Q: What does TASK on r2SCAN geometries give for MgZnO2 (Pmc21) with Mo on 3.12% of the Mg sites (6.6×10²⁰ cm⁻³) (ordered alloy, periodic array of neutral dopants, at the undoped r2SCAN lattice, site symmetry 1, no spin-orbit coupling) (remark: not checked against measurements; another form is close in energy, and other methods may prefer it; dopant states pin the Fermi level, so the carrier count is an estimate)?
A: The dopant scattering strength for electrons 0.78 eV from the band edge at scattering vector 0.56 Å⁻¹, as rms matrix element times cell volume is 60 eV Å³.

Q: What does HSE06 on r2SCAN geometries give for GaP:Se (F-43m, N_Se = 7.7×10²⁰ cm⁻³, 3.12% of P sites) (regularly spaced neutral dopants, constrained to the pristine r2SCAN cell, no SO coupling) (remark: not checked against measurements)?
A: The dopant scattering strength for electrons 0.03 eV from the band edge at scattering vector 1.15 Å⁻¹, as rms matrix element times cell volume is 130 eV Å³.

Task: estimate the LAK on r2SCAN geometries result for GaN:Zr (P6_3mc, N_Zr = 6.1×10²⁰ cm⁻³, substitutional on 1.39% of the Ga sublattice) (regularly spaced neutral dopants, constrained to the pristine r2SCAN cell, no SO coupling) (remark: not checked against measurements).
Answer: dopant scattering strength for electrons 0.65 eV from the band edge at scattering vector 0.40 Å⁻¹, as rms matrix element times cell volume 47 eV Å³

Task: estimate the TASK on r2SCAN geometries result for the monoclinic β polymorph of Ga2O3 (C2/m) with Ga-site Re doping (site fraction 4.17%, dopant density 1.6×10²¹/cm³) (neutral impurity under periodic boundary conditions, site surrounded by 6 O, site-symmetry group m (Cs), cell held at the undoped r2SCAN lattice, without spin-orbit coupling) (remark: not checked against measurements; dopant states pin the Fermi level, so the carrier count is an estimate).
Answer: dopant scattering strength for electrons 1.21 eV from the band edge at scattering vector 0.67 Å⁻¹, as rms matrix element times cell volume 52 eV Å³